Calculated properties

(010)-oriented TaTiSi2 surface (Pmc2_1), thickness t = 10.0 Å / r²SCAN+SOC / calculated energy gap 0.0 eV
ordered TaTe1.5S0.5, sheet / DFT-PBEsol / DOS near EF (about ±0.4 eV) 0.661 states/eV per atom
CoCuTe4 (P2_1/c) / MACE-MPA-0 (machine-learned potential) / lowest Γ-point phonon frequency excluding acoustic modes (imaginary reported as negative) 62.26 cm-1
TaNbC2 (P-6m2), neutral Nb vacancy, 32-atom cell / SCAN (remark: doubtful) / DOS near EF (about ±0.4 eV) 0.332 states/eV per atom
Pb3Sn2SSe4 (R3m) / MACE-MPA-0 (machine-learned potential) / compression modulus 45 GPa
Co2NiSi6 (P-3m1), zinc substituting for silicon (next to 4 Co), substituted fraction x = 1/24 / r²SCAN+SOC (remark: doubtful: it includes the strain energy of another functional's geometry) / substitution energy E_sub 1.2 eV
Pt2GeSi (Pmma), neutral Si-on-Pt antisite (next to 2 Ge and 4 Si), 32-atom cell / DFT-PBE / DOS near EF (about ±0.4 eV) 0.311 states/eV per atom
InGaAsP (Pmn2_1) / DFT-PBEsol / highest zone-center phonon frequency of the computed cell 349.1 cm-1
(100)-oriented orthorhombic tungsten phosphide surface, thickness t = 11.4 Å / DFT-PBEsol / vacuum work function 5.0 eV
CaAgP (P-62m) / PET-MAD-S 1.6+D3(BJ) (machine-learned potential) / formation energy -0.9 eV per atom
RhCo (R-3m), neutral cobalt-site vacancy, 32-atom supercell / DFT-PBE / DOS near EF (about ±0.4 eV) 1.462 states/eV per atom / spin polarization near the Fermi level -30.15 % / total spin magnetic moment of the cell 35.42 μB / largest on-site spin moment 1.933 μB
Nb2VCN2 (I4/mmm), neutral Nb vacancy, 30-atom cell / DFT-PBE / DOS near EF (about ±0.4 eV) 0.446 states/eV per atom
Zr3Zn (P6_3/mmc) / DFT-PBEsol / calculated energy gap 0.0 eV
(100)-oriented Cu3Ti-type Cu3Sn surface, thickness t = 4.3 Å / LDA (VWN) / DOS near EF (about ±0.2 eV) 0.525 states/eV per atom
CsRbTi4C2P2 (I4mm) / DFT-PBEsol / highest zone-center phonon frequency of the computed cell 614.0 cm-1 / mixing energy relative to RbTi2CP and CsTi2CP in the P4mm structure 3.606 meV atom⁻¹
(0001)-oriented Mn3Ga surface (P6_3/mmc), thickness t = 6.1 Å / DFT (LDA) / average distance from each atom to its closest neighbor 2.354 Å / geometric slab thickness excluding atomic radii 4.679 Å / minimum atomic pair distance r_min 2.275 Å